Simulation summary

| Crystal | Space group | System | Functional | Volume [Å³/atom] |
|---|---|---|---|---|
| PbCoHf | F-43m, No. 216 | no spin | r²SCAN | 19.6 |
| AlSr2SbO6 | I4/m, No. 87 | - | r²SCAN | 11.7 |